First-principles data

* gaseous Si(NEt2), name: (diethylamido)silicon: ωB97M-V without VV10//ωB97X-D3(BJ) permanent electric dipole moment 2.35 D
* single gas-phase pair of neutral Ca and Hg atoms, lowest-energy state found, μ > 0 for Hg(δ+) polarity: scalar-relativistic r²SCAN electric dipole moment μ(r = 0.3 Å) 2.84 D, electric dipole moment μ(r = 0.35 Å) 2.74 D, electric dipole moment μ(r = 0.4 Å) 1.34 D, electric dipole moment μ(r = 0.45 Å) -1.81 D, electric dipole moment μ(r = 0.5 Å) -1.95 D, electric dipole moment μ(r = 0.6 Å) -4.21 D
* gaseous Ga(C13H35N3Si3)Cl (C13H35N3Si3 has SMILES C[Si](C)(C)[N-]CCN(CC[N-][Si](C)(C)C)[Si](C)(C)C), from the crystal with space group P21/c, 4 formula units per primitive cell, hypothetical packing copied from the Al analogue: rev-vdW-DF2 dipole moment magnitude 5.35 D, ⟨Ga–Cl⟩ 2.209 Å, ⟨Ga–N⟩ 1.964 Å
* gaseous AlMe(PH3), name: methyl(phosphine)aluminium: ωB97M-V without VV10//ωB97X-D3(BJ) permanent electric dipole moment 2.31 D
* gaseous ReI2: PBE0-D3(BJ) total dipole moment 0.00 D, highest occupied molecular orbital (HOMO) energy -6.85 eV, theoretical energy difference between the LUMO and the HOMO 3.27 eV, E_ZPVE 2.7 kJ/mol, S°(298 K) 337 J/(mol K), harmonic vibrational frequency of the most intense IR band 231 cm-1
* an isolated pair of neutral K and Zr atoms, lowest electronic state found, positive if the Zr end is positive: scalar-relativistic r²SCAN electric dipole moment μ(r = 1.2 Å) 0.14 D, electric dipole moment μ(r = 1.3 Å) 0.20 D, electric dipole moment μ(r = 1.4 Å) -0.24 D, electric dipole moment μ(r = 1.5 Å) -0.74 D, electric dipole moment μ(r = 1.6 Å) -1.23 D, electric dipole moment μ(r = 1.8 Å) -2.16 D
* gaseous GeMe3(acac), name: (acetylacetonato)trimethylgermane: ωB97M-V without VV10//ωB97X-D3(BJ) permanent electric dipole moment 1.72 D
* an isolated pair of neutral Li and Kr atoms, lowest electronic state found, positive if the Kr end is positive: scalar-relativistic r²SCAN electric dipole moment μ(r = 2.4 Å) 3.43 D, electric dipole moment μ(r = 2.6 Å) 2.98 D, electric dipole moment μ(r = 2.8 Å) 2.49 D, electric dipole moment μ(r = 3 Å) 1.96 D, electric dipole moment μ(r = 3.25 Å) 1.37 D
* gaseous RhH(EtCp)(SiH3): ωB97X-D3(BJ) magnitude of the dipole moment 1.60 D
* gaseous RhCp(PH3), name: (cyclopentadienyl)(phosphine)rhodium: ωB97M-V without VV10//ωB97X-D3(BJ) (remark: a ground state's spin is unsure) permanent electric dipole moment 1.70 D
* single gas-phase pair of neutral He and Cs atoms, lowest-energy state found, μ > 0 for Cs(δ+) polarity: scalar-relativistic r²SCAN electric dipole moment μ(r = 2.4 Å) -1.51 D, electric dipole moment μ(r = 2.6 Å) -1.65 D, electric dipole moment μ(r = 2.8 Å) -1.67 D, electric dipole moment μ(r = 3 Å) -1.61 D, electric dipole moment μ(r = 3.25 Å) -1.48 D, electric dipole moment μ(r = 3.5 Å) -1.30 D
* gaseous TiCp(NH2)3: PBE0-D3(BJ) total dipole moment 0.02 D, highest occupied molecular orbital (HOMO) energy -6.47 eV, theoretical energy difference between the LUMO and the HOMO 5.79 eV, E_ZPVE 422.1 kJ/mol, S°(298 K) 422 J/(mol K), harmonic vibrational frequency of the most intense IR band 820 cm-1